Calculated properties

At the r2SCAN+rVV10 level, a sheet of BN (P-6m2) (4 layers) (remark: doubtful) shows an electron affinity of 1.22 eV. In the lab, BN (cubic, F-43m) shows an electron affinity of -0.3 eV.